When the decomposition of CH3CH(CH)O* into CH3CHCH* and O* over Si/Ti-terminated TiSi2(131) in the C54 phase (lattice constants ordered a < b < c) is calculated with rev-vdW-DF2 (remark: this method missed its lab check), the activation energy (E_a) relative to the adsorbed reactant state is 0.68 eV.
When AlFI(a) → AlF(a) + I(a) on the Al-terminated (10-11) face of Ni2Al3 is calculated with RPBE//rev-vdW-DF2, the activation energy (E_a) relative to the adsorbed reactant state is 0.51 eV.
We ran RPBE//rev-vdW-DF2 on the reaction Si3H8* → SiH3SiH2* + SiH3* on Ni-terminated δ-Ni2Si(100) (axes b < a < c) precovered with 5.7 Cl per nm² (A = 1.05 nm²) (remark: an adsorbed state may be short-lived; it may split as it lands; only an estimate, as no saddle converged) and found that its activation energy (E_a) relative to the adsorbed reactant state is 1.30 eV.
When B–H bond cleavage in adsorbed BH on Rh(100), leaving B* and H* is calculated with RPBE//rev-vdW-DF2 (remark: the saddle is mainly another motion than the bond's breaking), the activation energy (E_a) relative to the adsorbed reactant state is 0.01 eV.